Ti₃C₂As (space group P6₃/mmc) (biaxially strained by -1% in the (101̄0) plane) was studied in r²SCAN, where its lattice constant c equals 16.75 Å, its density equals 5.562 g/cm³, its mean distance to the nearest neighbour equals 2.206 Å, its shortest distance from Ti to its first shell of neighbours equals 2.107 Å, its longest distance from Ti to its first shell of neighbours equals 2.235 Å and its strain normal to the (10-10) plane equals 1.062 %.